Calculated properties

monoclinic CuCo4Pd2Te12 (No. 5), (001) surface by RPBE (remark: relaxed again to a volume 9% larger than its try's) => adsorption energy of CH3 by RPBE 0.79 eV